crystal	symmetry	case	functional	remark	result
gas-phase TS connecting the reactants MoO2Br2 and HOSiH2OSiH2OH with the products MoO2(OSiH2OSiH2OH)Br and HBr	-	singlet path; second reactant: a molecular model of a pair of neighbouring silanols; surface modeled: silica	ωB97X-D3(BJ)	another of the model's groups binds in the highest saddle, which may lie too low	absolute value of the imaginary frequency 611 cm⁻¹; length of the additional Mo-O bond between the two reactants 2.42 Å; order of the additional molybdenum-oxygen bond between the two reacting species from Mayer analysis 0.25; q_Hirshfeld (first reactant fragment) -0.05 e
extra O atom at an interstitial site near the SiO2/Si3N4 interface	-	2.9 Å into the amorphous Si3N4 from interface 1, bonded to 2 Si at charge +1, bonded to 2 Si at charge -2, Fermi level at the VBM of amorphous Si3N4, against O2 molecules	HSE06	one site in one model; includes a wider rearrangement of the stack; not checked against measurements	formation energy, charge state +1 -3.77 eV; formation energy, charge state 0 -3.29 eV
α-quartz SiO2	-	complex of a carbon atom occupying an oxygen lattice site and a tin atom occupying a silicon lattice site, charge -1, spin 1/2, about C1 symmetry, nucleus: Sn with 3 O at 1.96 Å and 1 C at 2.02 Å, part of the defect, 2.02 Å from the atom with the most spin	PBEsol on HSE06 geometries	the isotropic part lacks core polarization	isotropic ¹¹⁹Sn hyperfine coupling constant A_iso 729 MHz; axial hyperfine parameter b(¹¹⁹Sn) in A∥ = a + 2b -35.2 MHz
rhombohedral LaAlO3	No. 167	vacancy on the oxygen sublattice, charge 0, atom: Al with 5 O at 1.88 to 1.90 Å, 1.9 Å from the defect	PBEsol ΔSCF on r2SCAN geometries	such values missed their lab check, which had only other elements	Al 2p binding energy shift with respect to the pristine bulk -0.37 eV
Ru(0001), with a quarter layer of O in hcp hollows (2×2)	-	surface O atom (bonded to 2 Ru, and to Hf of the adsorbate; 0.5 Å above the adsorbate-free surface's top heavy atom) beside intact adsorbed HfI4, coverage 0.99 per nm²	r2SCAN on r2SCAN+rVV10 geometries	partly dissociated, with a bond stretched by over 18%; a bond of the surface opens	net Bader charge of the oxygen atom in the ground state -1.05 e; Bader charge on core-ionised O, counting the hole's positive charge -0.72 e
acid-hydrolytic rupture of the Si–N linkage of Si(NH2)2F-NHSiH3 (a molecular model of silicon nitride) by H3O⁺ in aqueous media	-	2 further explicit waters, etchant at 1 mol/L, associative path	LC-ωPBE-D3(BJ)/SMD//B3LYP-D4	this method missed its lab check; probably overstates the barrier, as another protonated group would leave first; another path, with a much lower barrier, may be taken instead; ωB97M-V's Si-N barriers are far below those from measured etch rates	effective activation Gibbs energy at 25 °C (maximum rise above the lowest preceding minimum, reactants included) 38.7 kJ/mol; log10 of the pseudo-first-order Eyring rate constant per bond in s⁻¹ at 25 °C and 1 mol/L etchant 6.0
isolated neutral Be–Ca atom pair	-	lowest electronic state found, spin-unrestricted	scalar-relativistic r2SCAN	-	number of spin-up minus spin-down electrons with the atoms 1.3 Å apart 2; number of spin-up minus spin-down electrons with the atoms 1.4 Å apart 2; number of spin-up minus spin-down electrons with the atoms 1.6 Å apart 2; number of spin-up minus spin-down electrons with the atoms 1.8 Å apart 2; number of spin-up minus spin-down electrons with the atoms 2 Å apart 2; number of spin-up minus spin-down electrons with the atoms 2.2 Å apart 2
one HF molecule + free-standing holey graphene (ten-atom vacancy of two fused rings, 8 rim atoms each decorated with a single H)	-	-	rev-vdW-DF2 on r2SCAN+rVV10 geometries	r2SCAN+rVV10 missed its lab check on the few such cases measured; partly strain, at r2SCAN+rVV10's lattice constant; only a gas that has settled in a well meets a barrier	potential energy at the permeation saddle point relative to infinite gas–sheet separation -0.010 eV
an O vacancy in amorphous In-Ga oxide (In:Ga = 1:5)	-	180-atom sample no. 7	HSE06 (relaxed in HSE06) + transition-state theory with r2SCAN prefactors	a learned potential made the glass; not checked against measurements	trap-limited defect diffusivity at 100 °C as log10(D in cm²/s), E_F at the CBM, trapping in charge state 0 -20.0; trap-limited defect diffusivity at 200 °C as log10(D in cm²/s), E_F at the CBM, trapping in charge state 0 -16.2; trap-limited defect diffusivity at 300 °C as log10(D in cm²/s), E_F at the CBM, trapping in charge state 0 -13.8; trap-limited defect diffusivity at 400 °C as log10(D in cm²/s), E_F at the CBM, trapping in charge state 0 -12.2
2H-MoS2	-	hydrogen atom occupying a sulfur lattice site	DD-RSH-CAM	this charge state isn't settled	d_min(H–Mo), q = +1 2.06 Å; H off-site displacement, q = +1 0.51 Å; d_min(H–Mo), q = 0 2.03 Å; H off-site displacement, q = 0 0.57 Å; d_min(H–Mo), q = -1 1.99 Å; H off-site displacement, q = -1 0.63 Å
Ni(CO)4/NiAl(110) adsorption system (Al/Ni-terminated, 12.8 Al/nm² preadsorbed)	-	0.94 nm² cell	r2SCAN+rVV10//rev-vdW-DF2	the same calculation in rev-vdW-DF2 missed its lab check on clean surfaces; the surface itself rearranges; an adsorbed state may be short-lived	adsorption energy (negative values indicate binding) -0.77 eV
β-Si3N4(0001) with a mixed termination of 6.0 OH nm⁻² and 6.0 NH nm⁻²	-	etch step (*N)2(*NH)SiF + HF(g) → (*N)2SiF2···*NH2 (HF adding across the Si-N back bond (to *NH)), 1.50 nm² cell	r2SCAN+rVV10	the surface is metastable, as it has a lower form	length of the newly formed Si–F bond in the product 1.69 Å; length of the newly formed N–H bond in the product 1.03 Å
bare InP(001)(2×4) mixed-dimer surface	-	reaction In(CH3)3(g) → In(CH3)2* + CH3* (dissociative adsorption; In(CH3)2 goes to the P atom and CH3 to the In atom) at the two atoms of one dimer (bare In and bare P), 2.77 nm² cell	r2SCAN+rVV10	-	d(In–P) at the TS (bond formed) 2.66 Å; d(C–In) at the TS (bond formed) 2.51 Å; R(In-C) in the transition-state geometry, bond broken 2.44 Å; lower-bound estimate of the transition structure's imaginary frequency 416 cm⁻¹
reaction of [Pd(H2O)4]²⁺ with C2O4²⁻ in water to give [Pd(C2O4)(H2O)2] and 2 H2O	-	ligand, in any protonation state: oxalate	ωB97M-V/C-PCM//B3LYP-D4 with no outer waters	the same calculation in ωB97M-V/SMD missed its lab check	log₁₀ K_bind (25 °C) 36.2
diamond cubic Si	No. 227	complex of substitutional carbon and interstitial hydrogen, net spin 0 μB at charge +1 and 1 μB at charge 0	DD-r2SCAN	-	transition level ε(+/0) measured from the VBM 0.14 eV; transition level ε(+/0) measured down from the CBM 1.00 eV
Pca2₁ HfO2 with 6.25% Sr on cation sites, compensated by vacancies on 3.12% of O sites	-	(111) film at 0% biaxial strain, one quasi-random Hf30Sr2O62 cell, single domain, axis 1 the long one and 3 along the polarization as counted from fluorite	r²SCAN	not checked against measurements	stiffness matrix element C11 346 GPa; stiffness matrix element C22 358 GPa; stiffness matrix element C33 367 GPa; stiffness matrix element C23 118 GPa; stiffness matrix element C13 105 GPa; stiffness matrix element C12 131 GPa
loss of F⁻ from NbF5(NH3) on gas-phase electron attachment to leave neutral NbF4(NH3)	-	-	ωB97M-V//ωB97X-D3(BJ)	not checked against measurements	thermochemical onset at 0 K 2.04 eV
a free-standing (011) film of 4 cation layers cut from polar orthorhombic (Pca21) ZrO2	-	polar axis c, bare, faces named by its polarization as cut	r2SCAN+rVV10	not checked against measurements; the film left that phase as it relaxed, and what it became depends on the search	average bond length d_avg of O coordinated to 3 metal atoms at the surface with negative polarization charge 2.15 Å; average partial charge (Bader) of O with cation coordination number 3 at the negative polar surface -1.31 e
Rh(acac)3 adsorbed on Rh(111) precovered with 2.5 CH3 per nm²	-	1.57 nm² cell, acac: acetylacetonate	r2SCAN+rVV10//rev-vdW-DF2	the same calculation in rev-vdW-DF2 missed its lab check on clean surfaces; the search may have missed a lower arrangement of the layer; the slab's lower magnetic state isn't used	adsorption energy (negative values indicate binding) -2.86 eV; ΔΔE_ads vs. clean surface (positive = weaker binding) 0.42 eV
BH2OC(CH3)(CHC(CH3)(O)) adsorbate on Mo(110)	-	-	rev-vdW-DF2	-	ΔZPE_ads -0.14 eV; net atoms-in-molecules (AIM) charge of the adsorbate -1.65 e; adsorption-induced work function change at a coverage of one adsorbate per 1.12 nm² -0.77 eV; ω_max of the adsorbate (harmonic) 3075 cm⁻¹
dissociative ionization of gaseous HfF2(OH) to HfF2⁺ + OH + 2e⁻ by electron impact	-	-	CCSD(T)//ωB97X-D3(BJ)	not checked against measurements	thermochemical onset at 0 K 13.27 eV
C15 NbBe2	-	r2SCAN structure	PBEsol	-	G/A (ballistic) across (001) 0.402 ×10¹⁵ S/m²; G/A (ballistic) across (110) 0.408 ×10¹⁵ S/m²; G/A (ballistic) across (111) 0.412 ×10¹⁵ S/m²
wurtzite GaN co-doped with Be (25% of cation sites) and Hf (25% of cation sites)	-	stress-free, one quasi-random Ga24Be12Hf12N48 cell, single domain	HSE06	not checked against measurements	e33 1.88 C m⁻²; e31 -0.15 C m⁻²; e15 0.01 C m⁻²; thin-film piezoelectric stress constant e31,f (clamped) -0.99 C m⁻²
HF attack on cluster-modeled low-k organosilicate (Si(CH3)2(OH)-OH) in water with Si-O bond rupture	-	3 further explicit waters, etchant at 1 mol/L, associative path	ωB97M-V/C-PCM//B3LYP-D4	this method missed its lab check	effective activation Gibbs energy at 25 °C (maximum rise above the lowest preceding minimum, reactants included) 96.5 kJ/mol; log10 of the pseudo-first-order Eyring rate constant per bond in s⁻¹ at 25 °C and 1 mol/L etchant -4.1
Pca2₁ HfO2 with 6.25% Al on cation sites, compensated by vacancies on 1.56% of O sites	-	(001) film at 0% biaxial strain, one quasi-random Hf30Al2O63 cell, uniform polarization reversal with the polar and spacer layers swapping roles	r2SCAN+rVV10	not checked against measurements	ferroelectric switching barrier 48.8 meV per formula unit; energy of the switched state relative to the initial state, with the dopant sites unchanged 22.4 meV per formula unit; spontaneous polarisation along c, taken as half the switched charge 43.4 μC/cm²
SiC	No. 216	substitutional As on the Si site at the (111) extrinsic stacking fault, charge +1	PBEsol on r2SCAN geometries	not checked against measurements	dopant segregation energy at the site closest to the fault plane, taken from the side of the polar fault with the lower dopant energy, negative values meaning segregation is favored 0.166 eV; dopant segregation energy at the most favorable site near the fault, taken from the side of the polar fault with the lower dopant energy, negative values meaning segregation is favored 0.036 eV
Al/Si co-doped ZrO2 (12.5/6.25 cat.%, antipolar o-phase, Pbca) with 3.12% of its O sites vacant for charge balance	-	stress-free, one quasi-random Zr26Al4Si2O62 cell	PBEsol	not checked against measurements	short lattice constant of the pseudocubic cell 4.989 Å; b_pc (a_pc ≤ b_pc ≤ c_pc) 5.040 Å; longest pseudocubic lattice constant 5.137 Å
Pt5GaP	P4/mmm	r2SCAN structure	r2SCAN + Boltzmann transport with a constant mean free path	not checked against measurements; the lattice has imaginary phonons at 295 K in one or more functionals	transverse orbital magnetoresistance ratio averaged over three axes for field times mean free path of 100 T nm 1.3 %; transverse orbital magnetoresistance ratio averaged over three axes for field times mean free path of 1000 T nm 45 %; longitudinal orbital magnetoresistance Δρ/ρ at Bℓ = 100 T nm, averaged over three axes 0.40 %; longitudinal orbital magnetoresistance Δρ/ρ at Bℓ = 1000 T nm, averaged over three axes 9.3 %
gas-phase oxidative addition Ru(C2H5)Cp(CO) + H2 → RuH2(C2H5)Cp(CO)	-	-	r2SCAN-D4 on a saddle from the learned potential OrbMol-v2	not checked against measurements; DFT didn't confirm this saddle	zero-point-exclusive TS energy relative to the reactants at infinite separation (S = 0 path, elementary step 2 of 2) -57.7 kJ/mol
aqueous equilibrium [Al(H2O)6]³⁺ + C6H5O7³⁻ ⇌ [Al(C6H5O7)(H2O)3] + 3 H2O	-	ligand, in any protonation state: citrate	ωB97M-V/SMD//B3LYP-D4 with no outer waters	this method missed its lab check; the method's mean absolute error on like measurements is 8.1 log units	log₁₀ K_bind (25 °C) 35.5; standard Gibbs free energy change for the reaction at 25 °C -202.5 kJ/mol
amorphous TiO2 with 4.1 OH/nm²	-	reaction O-[C5H13O2Si]* + MoCl5 → O-MoCl4* + [C5H13O2Si]Cl at a full inhibitor layer of trimethoxy(propyl)silane (bound by Si(nPr)(OMe)3 + H* → SiC5H13O2* + CH4O; 2.0 per nm²), 1.46 nm² cell	rev-vdW-DF2//r2SCAN+rVV10	not checked against measurements; an unconfirmed saddle; one patch of a glass that a learned potential made	energy of the transition state with respect to the separated reactants 0.82 eV; energy barrier with respect to the adsorbed state 1.51 eV
isolated Zn atom dissolved in a-SiOC (9% C, no H)	-	mean over cells' lowest sites	PBEsol on r2SCAN geometries	not checked against measurements; the glass is a bond-switching model	transition level ε(2+/0) measured from the VBM 1.51 eV